Computed values

Calculations on V₂Se₅ (I4/mmm) with GGA-PBEsol yield a cell length a of 6.386 angstrom, a c of 11.48 angstrom, a density of 3.523 g/cm3, a mean nearest-neighbor separation of 2.303 angstrom and a minimum pair distance r_min around V sites of 2.252 angstrom. Calculations on WMo3O12 (Pm) (-2.4% biaxial strain in the (001) plane) with rVV10 yield a cell length a of 3.813 angstrom, a b of 3.641 angstrom, a density of 5.385 g/cm3, a mean nearest-neighbor separation of 1.779 angstrom, a shortest Mo nearest-neighbour distance of 1.688 angstrom and a longest Mo bond length in the first coordination shell of 2.076 angstrom.